Simulation summary

LAK gives CrSn2O6 (P42/mnm, No. 136) (-2.4% [110] uniaxial strain) a maximum local spin moment of 2.156 μB, a median energy of optical excitations of 5.216 eV, a strain energy per atom of 8.786 meV atom⁻¹ and a σ_uniaxial (tensile > 0) of -9.865 GPa.
Measurements on unstrained Mg2Ge (Fm-3m) find a refractive index of 3.9 (at 550 nm, approximate value). SCAN gives antifluorite dimagnesium germanide (Fm-3m, No. 225) (+2% [001] uniaxial strain) an onset energy of strong light absorption (abs. coeff. 10/μm) of 2.033 eV, an optical reflectance for 589 nm light of 48.58 %, a real part of the complex refractive index at 589 nm of 5.499, an imaginary part of the refractive index at 589 nm of 0.733, a real part of the complex refractive index at 193 nm of 0.544 and an imaginary part of the refractive index at 193 nm of 2.201.
PBEsol predicts that ZrRuCoMg (F-43m, No. 216) has an incompressibility of 154 GPa.
HSE06 gives CaSeF (C2/m) a calculated energy band gap of 3.3 eV.
r2SCAN predicts that BaAl2Hf2O8 (P-3, No. 147) has a θ_D from the mean sound velocity of 291.8 K.
r2SCAN predicts that Sr2Rh4CuSb3 (P-4m2, No. 115) has an E_form of -0.7 eV/atom.
LDA predicts that HfZr3Se6Te2 (P3m1, No. 156) has a DOS near E_F (about ±0.4 eV) of 0.242 states/eV per atom.
HSE06 gives BiCsSe2 (R-3m, No. 166) an E_form of -0.8 eV/atom.